First-principles data

- interfacial nitrogen interstitial in coincidence-matched CoSi₂(111)/Ti(0001) with the CoSi₂ slab terminated by Si, A = 0.86 nm² per solute, coincidence lattice of 7:12 surface meshes, azimuthal rotation 10.9°, Ti strained by -2.2% and -2.2%: r2SCAN (remark: not checked against measurements; an idealized interface, with no sites tried inside the Ti; the partner has distorted; the fracture surfaces are metastable; the host has moments that may be an artifact; the interface was relaxed in a higher electronic state; the conductor would break within itself first) free-surface segregation energy from its most stable form, which pushes one Co off its site into an interstice, in bulk CoSi2 (negative if bound) (solute on the CoSi2 fracture surface) -1.35 eV